Computed values

Formula, Symmetry, Case, Theory, Remark, Substitution energy [eV]
A15 V3Au, -, "cadmium atom occupying a gold lattice site, site fraction 1/8", PET-OMat-S (machine-learned potential), -, 1.50
MoSnSi, P3212, "indium atom occupying a tin lattice site, site fraction 1/9", RPBE, doubtful: it includes the strain energy of another functional's geometry, 0.05
ZrSnS4, P2/m, "phosphorus atom occupying a sulfur lattice site (next to 1 Sn and 2 Zr), site fraction 1/16", SevenNet-0+D3(BJ) (machine-learned potential), -, 1.65
Hf2Te3S3, -, "selenium atom occupying a tellurium lattice site (site 3 of 3) in a sheet, biaxially strained in plane by +1%, doped at 1 in 12", DFT (PBE), doubtful: it includes the strain energy of another functional's geometry, -0.50